Calculated properties

individual Pb atom on the (110) surface of Mo; r2SCAN+rVV10; nearest-neighbor Mo distance at the saddle point of the minimum-barrier hop 2.84 angstrom; saddle-point height over the outermost atom of the clean surface, lowest-energy hopping path 2.43 angstrom; Bader charge in the transition state (TS) of the easiest hop 0.05 e; magnitude of the adatom's Hirshfeld spin moment at the transition state of the lowest-barrier hop 0.00 μB